Calculated properties

monoclinic HfCl4 [P2/c, #13] was studied in PBE+D3(BJ), where its G_Hill equals 6.21 GPa and its isotropic Young's modulus in the Voigt–Reuss–Hill (VRH) scheme equals 15.64 GPa.

Within PET-OMAD-S (machine-learned potential), a neutral tellurium-site vacancy (VTe) in triclinic Pb4S2SeTe [P-1, #2] (32-atom supercell, elemental reference states) is found to have a ΔE_f of 1.93 eV.

Within r²SCAN, hexagonal Mg4AsBr3Cl2 [P-62m, #189] is found to have an electron effective mass m* of 0.29 m_e.

Within r²SCAN, a phosphorus-on-oxygen substitution (PO) (site 4 of 8) in orthorhombic HfZrTi2O8 [Pmm2, #25] (1 of 16 replaced) is found to have a total spin moment m_s of the cell of 1 μB and a maximum site-projected spin moment of 0.469 μB.

fluorite-type CoSi2 [Fm-3m] was studied in GGA-PBE, where its average DOS within approximately ±0.2 eV of the Fermi level equals 0.339 states/eV per atom and its avg. Fermi velocity v_F equals 7.548 10⁵ m/s.

triclinic HfTiGe2O8 [P-1, #2] was studied in SCAN, where its formation energy referenced to the P21/c phases of TiGeO4 and HfGeO4 equals 5.907 meV/atom.

An arsenic-on-selenium substitution (AsSe) (site 1 of 3) in trigonal NbWSSe3 [P3m1, #156] (1 of 12 replaced) was studied in optB88-vdW, where its average DOS within approximately ±0.4 eV of the Fermi level equals 0.434 states/eV per atom.

zincblende InN(110) (3.5-Å-thick slab) was studied in GGA-PBE, where its conduction band minimum below the vacuum level equals 3.95 eV. As measured, InN (P63mc) has an electron affinity of 5.8 eV (approximate).

Within GGA-PBEsol, TiVCo2Si2 [Pmn21] is found to have an average DOS within approximately ±0.4 eV of the Fermi level of 0.808 states/eV per atom.

Within BLYP, NbV5Ga2 [P-4m2] (remark: doubtful: it includes the strain energy of another functional's geometry) is found to have a heat of formation of -0.08 eV atom⁻¹.

Within GGA-PBE, tetragonal HfCoNiSi2(100) [I-4m2, #119] (7.4-Å-thick slab) (remark: doubtful: it includes the strain energy of another functional's geometry) is found to have a surface energy of 2.47 J m⁻².

monoclinic RuPdGe2 [P21, #4] was studied in GGA-PBEsol, where its heat of formation equals -0.38 eV atom⁻¹.

Within LDA, a phosphorus-on-sulfur substitution (PS) in tetragonal SrS2 [I4/mcm, #140] (1 of 16 replaced) (remark: doubtful: it includes the strain energy of another functional's geometry) is found to have a substitutional energy of 2.09 eV.

Within GGA-PBEsol, monoclinic AuCu2Sn3(110) [C2/m, #12] (4.1-Å-thick slab) is found to have a work function Φ of 4.38 eV.

monoclinic Li2Au5(100) [C2/m, #12] (14.0-Å-thick slab) was studied in LDA, where its average DOS within approximately ±0.2 eV of the Fermi level equals 0.277 states/eV per atom.

rocksalt CsCl was studied in PW91, where its calculated minimum direct band gap equals 4.909 eV. Experimentally, CsCl (Pm-3m) has a band gap of 8.2 eV.

A neutral O vacancy (next to 1 Ge and 2 Ti) in TiGeO4 [Cmmm] (24-atom cell) was studied in GGA-PBEsol, where its mean radial shift ⟨Δr⟩ of the defect's first neighbours (negative if inward) equals -0.149 Å and its max. displacement of host atoms equals 0.692 Å.

Within PW91, a (001) film of Mo2Fe (~13 Å thick ({110} of the parent cubic lattice)) is found to have an average DOS within approximately ±0.2 eV of the Fermi level of 0.918 states/eV per atom, a spin polarization near the Fermi level of 5.23 % and a maximum site-projected spin moment of 2.191 μB.

A sheet of monoclinic Ga6SeS5 [Cm, #8] (2-layer stack) was studied in PBE+D3(BJ) (remark: doubtful), where its conduction band minimum below the vacuum level equals 4.09 eV.

Within r²SCAN, tetragonal ZrTiCoSi2(100) [I-4m2, #119] (5.6-Å-thick slab) is found to have an average DOS within approximately ±0.2 eV of the Fermi level of 0.492 states/eV per atom, a spin polarization near the Fermi level of 8.59 % and a maximum site-projected spin moment of 1.210 μB.

orthorhombic Cs2Pb2Cl3I2Br [Pmmm, #47] was studied in MACE-MPA-0 (machine-learned potential) (remark: doubtful: the cell and its end members may not have kept one structure), where its formation energy referenced to the Pmmm phases of Cs2Pb2Cl3Br3 and Cs2Pb2Cl3I3 equals 7.213 meV/atom.

orthorhombic In3PSb2(010) [Imm2, #44] (20.1-Å-thick slab) was studied in GGA-PBE, where its conduction band minimum below the vacuum level equals 4.31 eV.

Within SevenNet-0 (machine-learned potential), the (11-20) surface of ScAlO3 [R3c] (10.1 Å film) is found to have a surface energy of 1.40 J m⁻².

Within GGA-PBE, tetragonal LiBGeO4(100) [I-4, #82] (11.3-Å-thick slab) (remark: doubtful: it includes the strain energy of another functional's geometry) is found to have a surface energy of 1.46 J m⁻².